With HSE06 hybrid DFT, we obtain for ordered Mg0.5Zn0.5Se0.5S0.5 [R3m] a calculated band gap E_g of 3.03 eV.
Calculations on RaLa2ZnO5 [I4/mcm] with r2SCAN meta-GGA yield a calculated band gap E_g of 3.60 eV.
Calculations on Rb3USb3Se8 [R-3m] with HSE06 hybrid DFT yield a calculated band gap E_g of 1.45 eV.
With r2SCAN meta-GGA, we obtain for Dy2Re3Si5 [P4/mnc] (remark: 4f levels left out) a calculated band gap E_g of 0.00 eV.
Calculations on Na2BaCeCl8 [P2/m] with HSE06 hybrid DFT yield a calculated band gap E_g of 1.55 eV.
Calculations on CaGa2I8 [C2/m] with r²SCAN+rVV10 yield a calculated band gap E_g of 2.54 eV.
With HSE06 hybrid DFT, we obtain for Fe2HfSn [Fm-3m] a calculated band gap E_g of 0.00 eV.
With HSE06 hybrid DFT, we obtain for Cs2WOCl5 [I4mm] a calculated band gap E_g of 2.71 eV.
Calculations on CoV3(PO4)6 [P1] with HSE06 hybrid DFT yield a calculated band gap E_g of 2.53 eV.
With HSE06 hybrid DFT, we obtain for C5H4N2O5Pb [P21/c] a calculated band gap E_g of 3.84 eV.
Calculations on LaSb2 [P21/c] with r²SCAN+rVV10 yield a calculated band gap E_g of 0.00 eV. Measurements on LaSb2 (Cmce) find a band gap of 0 eV (a metal, no gap).
Calculations on Na3Fe2S4 [Pnma] with HSE06 hybrid DFT yield a calculated band gap E_g of 2.63 eV.